DFT results

1. amorphous InGaZnO4 of low density (5.53 g/cm³), H atom (neighbours Zn at 1.75 Å (which has 2 O), Zn at 1.77 Å (3 O); nearest O at 2.61 and 2.91 Å) at an O vacancy holding two H (charge +1; as two H on metals; the missing O was bonded to 1 Ga and 2 Zn; nearest metals Zn at 1.8 Å, Ga at 2.2 Å, Zn at 2.5 Å, Zn at 3.3 Å and Ga at 3.7 Å): DFT-r2SCAN (remark: a learned potential made the glass; the structure isn't a minimum in HSE06; this form is never the stable one in HSE06) site-projected s spin magnetisation (PAW sphere) 0.113 electrons
2. model SiOCH: methylated a-SiO2, 2.8 Si-CH3 nm⁻², 1.4 OH nm⁻², reaction O-H* + Ru(EtCp)2 → O-Ru(EtCp)* + EtCpH (Ru(EtCp)2 = bis(ethylcyclopentadienyl)ruthenium) at a full inhibitor layer of acetic acid (bound by AcOH + OH* → C2H3O2* + H2O; 0.7 per nm²), supercell area of 1.45 nm²: ωB97M-V//r2SCAN+rVV10 (remark: not checked against measurements; one patch of a glass that a learned potential made; the slab may have a lower form) TS energy relative to separated reactants 1.96 eV, activation barrier relative to the adsorbed state 2.75 eV, increase in TS energy caused by the inhibitor, relative to the uninhibited surface, each at its best site 0.52 eV, ΔE_rxn (separated reactants → adsorbed products) 1.14 eV, ΔE_rxn (separated reactants → separated products) 2.49 eV